Calculated properties

With r²SCAN, we obtain for Pt4Sc3 (R-3) an optical dielectric constant (real part, 633 nm) of -2.5 and an imaginary part of the dielectric constant at a wavelength of 633 nm of 19.
With r²SCAN, we obtain for AuGaPt2 (P4/mmm) a density of states at the Fermi energy including spin-orbit interaction of 0.24 per eV per atom.
With r²SCAN with spin–orbit coupling, we obtain for lead zinc vanadate hydroxide (Pnma) a hole-band spin splitting of 0.00 meV, a linear-in-k valence-band spin-splitting parameter of 0.00 eV Å, a spin splitting of the conduction band of 0.00 meV and a spin-splitting parameter α of the conduction band of 0.00 eV Å.
Calculations on In2NiRh (P4/mmm) with r²SCAN yield an ε2^inter(0.5 eV) of 46, an ε2^inter(0.75 eV) of 34, an ε2^inter(1 eV) of 22, an ε2^inter(1.25 eV) of 13, an ε2^inter(1.5 eV) of 13 and an ε2^inter(2 eV) of 11.
With r²SCAN+U+rVV10, we obtain for Cl6CrFr2Li (P-3m1) a mh (∥ ab) of 8.5 m₀ and a c-axis hole mass mh,c of 7.4 m₀.
With r²SCAN+rVV10, we obtain for C14H10CuN2O11Sr (P-1) a dNN(Sr–O) of 2.48 angstrom.
Calculations on Cr2PaNpO8 (C2) with r²SCAN+U yield an average electron effective mass of 34.00 m₀.
With r²SCAN+rVV10, we obtain for Br7ClPu3 (P3m1) an enthalpy of formation of -1.9 eV/atom.